HSE gives a complex of O on the C site and an O interstitial defect in 4H-SiC (P6_3mc) (4H polytype, charge +1, spin 1/2, on the hexagonal site of C, about Cs symmetry, nucleus: C with 4 Si at 1.87 to 1.89 Å, 4.68 Å from the atom with the most spin) (remark: this charge is never the stable one) an A_iso(¹³C) of 17.8 MHz, an anisotropic ¹³C HFC A_aniso (A∥ = A_iso + 2A_aniso) of 1.68 MHz, an atomic spin population (Voronoi partitioning) of 0.018 electrons, a N_s↑ − N_s↓ in the atom's PAW sphere of 0.003 electrons and a N_p↑ − N_p↓ in the atom's PAW sphere of 0.009 electrons.